AlMe2Cl adsorbed on fluorinated rutile GeO2(110), with 5.6 terminal F and 5.6 bridging F per nm² (molecular adsorbate, areal density 0.93 nm⁻²) was studied in r²SCAN+rVV10 (remark: the gap nearly closes, so it's sensitive to the cell and method; at best metastable, as a reacted form is lower in r2SCAN+rVV10), where its shortest bond from adsorbate Al to surface F equals 1.87 Å, its largest change in Al-C bond length on adsorption equals 0.056 Å and its largest change in Al-Cl bond length on adsorption equals 0.017 Å.
AlMe3 adsorbed on GaN(10-10), with one F on each top Ga and one H on each top N (molecular adsorbate, areal density 1.01 nm⁻²) was studied in r²SCAN+rVV10 (remark: at best metastable, as a reacted form is lower in r2SCAN+rVV10), where its shortest bond from adsorbate Al to surface F equals 1.96 Å and its largest change in Al-C bond length on adsorption equals 0.030 Å.
AlCl₃ on fluorinated rutile TiO₂(110) (5.2 terminal F and 5.2 bridging F per nm²) (molecular adsorbate, areal density 0.87 nm⁻²) was studied in r²SCAN+rVV10 (remark: the gap nearly closes, so it's sensitive to the cell and method; the surface is metastable, as it has a lower form), where its shortest bond from adsorbate Al to surface F equals 1.82 Å and its largest change in Al-Cl bond length on adsorption equals 0.050 Å.